DFT results

Q: What does rVV10 give for a two-dimensional crystal of MoS₂Se₂W (C2/m) (1 ML) (remark: doubtful)?
A: The electron affinity χ is 3.76 eV.

Q: What does r2SCAN meta-GGA give for a sheet of HfSn2S6?
A: The electron affinity χ is 5.78 eV.

Task: estimate the TASK result for a (112̄0) slab of AlHRbSb (R3m) (17.5 Å thick film).
Answer: electron affinity χ 1.58 eV

Task: estimate the DFT (PBEsol) result for a (110) slab of H₆IrK₂Na (Fm3̄m) (11.3 Å thick film).
Answer: electron affinity χ 2.09 eV

Task: estimate the DFT-LDA result for a (001) slab of Ba₂Se₃ (P1̄) (13.0 Å thick film).
Answer: electron affinity χ 2.81 eV

Task: estimate the HSEsol result for a (112̄0) slab of Cd₃Hg₂Se₅ (R3m) (4.3 Å thick film).
Answer: electron affinity χ 3.79 eV

Q: What does r2SCAN meta-GGA give for a (010) slab of La₂OS₂ (Cmc2₁) (15.3 Å thick film)?
A: The electron affinity χ is 2.54 eV.

Q: What does PBEsol+D3(BJ) give for a (100) slab of Cl₄Sr (P1̄) (20.3 Å thick film)?
A: The electron affinity χ is 4.78 eV.

Task: estimate the HISS result for a two-dimensional crystal of As₂Se₃ (P3̄m1) (1 ML).
Answer: electron affinity χ 4.40 eV

Task: estimate the vdW-DF2 result for a (112̄0) slab of 2H-BaNiO₃ (5.6 Å thick film).
Answer: electron affinity χ 3.73 eV

Task: estimate the r2SCAN+D4 result for a (112̄0) slab of BaBi₂O₆ (P3̄1m) (8.4 Å thick film).
Answer: electron affinity χ 5.74 eV

Q: What does mBEEF give for a (110) slab of Pb₃SeSn₃Te₅ (P2/m) (7.7 Å thick film)?
A: The electron affinity χ is 4.25 eV.

Task: estimate the r2SCAN meta-GGA result for a (100) slab of Al₄GaPSb₄ (Imm2) (8.5 Å thick film).
Answer: electron affinity χ 4.05 eV

Q: What does HSE06 hybrid DFT give for a neutral S-site vacancy in a sheet of PtS₂ (simulation box of 36 atoms) (remark: doubtful)?
A: The electron affinity χ is 4.80 eV.

Q: What does r2SCAN+rVV10 give for the (11-20) surface of CoRhF6 (R-3) (5.0 Å film)?
A: The electron affinity χ is 7.36 eV.

Q: What does HSE06 hybrid DFT give for a (112̄0) slab of Cd₃HgS₅Zn (R3m) (4.1 Å thick film)?
A: The electron affinity χ is 3.59 eV.

Task: estimate the rVV10 result for a (100) slab of Mg₂S₅Zn₃ (I4̄m2) (7.7 Å thick film).
Answer: electron affinity χ 3.77 eV

Q: What does HSE06 hybrid DFT give for a (010) slab of FeSSe (P2₁/c) (13.8 Å thick film)?
A: The electron affinity χ is 3.87 eV.

Task: estimate the r2SCAN meta-GGA result for a (100) slab of MgN₂Sn (~9 Å slab cut parallel to the {10-10} planes of the hexagonal parent structure).
Answer: electron affinity χ 4.40 eV

Q: What does SOGGA give for a (100) slab of FPRaZn (P4/nmm) (8.3 Å thick film)?
A: The electron affinity χ is 2.56 eV.

Task: estimate the DFT (PBEsol) result for a (112̄0) slab of Pb₂S₂SeSn (P3̄m1) (8.4 Å thick film).
Answer: electron affinity χ 3.53 eV

Q: What does DFT (PBEsol) give for a (010) slab of BaF₈Mo₂ (Immm) (8.3 Å thick film) (remark: not the ground state)?
A: The electron affinity χ is 3.83 eV.

Task: estimate the PBEsol+D3 result for a (100) slab of BiLiSr (P4/nmm) (9.6 Å thick film).
Answer: electron affinity χ 2.99 eV

Q: What does DFT (PBEsol) give for the (100) surface of CsBi2F7 (Cmmm) (14.5 Å film)?
A: The electron affinity χ is 3.06 eV.